* gaseous YCl2(SMe): PBE0-D3(BJ) shortest Y-Cl bond length (center to ligand) 2.438 Å, longest Y-Cl bond length, centre to ligand 2.450 Å, Y-S bond distance, center to ligand 2.510 Å, IAO atomic charge at the Y centre 1.24 e, QTAIM atomic charge q(Y) at the central atom 2.09 e